Simulation summary

compound; system; theory; remark; minimum E_seg with respect to an equivalent bulk CuAl2 site (negative if bound) [eV]
Ta_Al substitution at the (101)[010] STGB in θ-CuAl2; solute coverage of 1.08 nm⁻²; PBEsol; "not checked against measurements; a lower structure of the clean boundary exists"; -0.09